Simulation summary

[PET-OMat-S (machine-learned potential)] La5YSe4 (I4/m): c44 = 8.38 GPa, Poisson's ratio νH in the Hill approximation = 0.340, longitudinal sound speed in the polycrystalline material = 3.501 km/s, aggregate shear-wave velocity VS = 1.724 km/s, θD^el = 185.5 K
[LDA] Zr2FeSi3 (P63/mmc): DOS within ~0.4 eV of EF = 0.677 states/eV per atom
[PET-MAD-S 1.6 (machine-learned potential)] CuGa2AsS2 (I-4m2): volume = 20.1 A^3/atom
[PBEsol] ZrO2 (Pnma), at 3 GPa (remark: doubtful): directionally averaged hole effective mass (harmonic mean) = 1.061 m_0
[CHGNet 0.3.0 (machine-learned potential)] ordered BaHf0.5Zr0.5F6 (C222), (100)-plane biaxial strain: +1%: energy relative to the unstrained structure = 1.446 meV per atom, average in-plane stress (tensile positive) = 1.466 GPa
[revTPSS] Mg3LaZr2 (P4/mmm) (remark: doubtful: it includes the strain energy of another functional's geometry): formation energy per atom = 0.07 eV per atom
[WC] defect chalcopyrite mercury indium selenide (remark: doubtful: it includes the strain energy of another functional's geometry): formation energy per atom = -0.43 eV per atom
[PBEsol] lanthanum chromate(V) (I41/a), collinear AFM, moments changing sign from one (001) plane to the next: DOS within ~0.4 eV of EF = 0.414 states/eV per atom, largest on-site spin moment = 0.853 Bohr magnetons, ΔE vs. ferromagnetic start = 18.57 meV per Cr atom
[r²SCAN] BeCdSiO4 (I-4), constrained to the BeCdGeO4 lattice: c33 = 106.3 GPa, c44 = 67.66 GPa, Poisson's ratio νH in the Hill approximation = 0.250, longitudinal sound speed in the polycrystalline material = 6.388 km/s, aggregate shear-wave velocity VS = 3.688 km/s, θD^el = 531.2 K
[r2SCAN+rVV10] In2AlP3 (C2/m), +2.25% biaxial strain in the (001) plane: optical reflectivity at a wavelength of 589 nm = 51.19 %, index of refraction at 589 nm = 3.941, extinction coefficient κ (λ = 589 nm) = 2.808, index of refraction at 193 nm = 1.069, extinction coefficient κ (λ = 193 nm) = 2.478
[evGW0@PBEsol] La4Cu4O4SSe3 (P4mm), uniaxial [110] strain of +1.6%, laterally clamped: theoretical band gap = 2.70 eV
[MACE-MPA-0 (machine-learned potential)] ZnScAlSeTe3 (P1): lowest q = 0 optical phonon frequency ν_opt (minus sign if imaginary) = 51.24 cm⁻¹